According to ωB97X-D3(BJ), gaseous NbHEt4⁻ (doublet, anion of: tetraethylhydridoniobium) has a r(Nb-H) (center to ligand) of 1.796 Å, a center-to-ligand d_min(Nb–C) of 2.179 Å, a longest Nb–C distance from the central atom to a ligand of 2.231 Å, a minimum bond angle θ(C–Nb–C) of 95 deg, a widest C–Nb–C angle of 148 deg and a minimum C-Nb-H angle of 74 deg.